PET-OMat-S (machine-learned potential) predicts that Mo₄Cr₃ [I4/mmm] has a bulk modulus B0 of 234 GPa.
HSE06 gives Na₂AgCl₃ (001) [Immm] (11.7 Å thick) a surface energy of 0.30 J m-2.
MACE-MPA-0 (machine-learned potential) gives HfPtAl (101̄0) [P6̄2m] (12.3 Å thick) a surface energy of 1.88 J m-2.
PBEsol predicts that the (010) surface of AuGaSe2 [Pna21] (8.5 Å film) has an ionization energy of 5.54 eV.
mBEEF gives a Pb substitutional on Al (PbAl) in Co₂Al₂Si [P3̄m1] (1/12 substitution) (remark: doubtful: it includes the strain energy of another functional's geometry) a substitution energy E_sub of 2.04 eV.
PBEsol+D3(BJ) gives RbBaBr₃ (100) [Pmmn] (9.8 Å thick) a surface energy of 0.45 J m-2.
BEEF-vdW predicts that YCu₂Ga₂ [I4/mmm] has a density of states within about 0.4 eV of the Fermi energy of 0.490 states/eV per atom.
HSE06 predicts that an As substitutional on P (AsP) (site 1 of 2) in Y₅HfP₆ [C2/m] (1/18 substitution) has a density of states within about 0.4 eV of the Fermi energy of 0.149 states/eV per atom.